DFT results

According to DD-r2SCAN, Ir on Hf's site in monoclinic HfO2 (P21/c) (net spin 3 μB at charge +2 and 2 μB at charge +1, in a metastable form at charge +1) (remark: the spin is unsure; such values missed their lab check) has a vertical emission energy if radiative (electron capture at charge +2) of 4.43 eV and a vertical photoionization energy (electron release from charge +1) of 6.14 eV.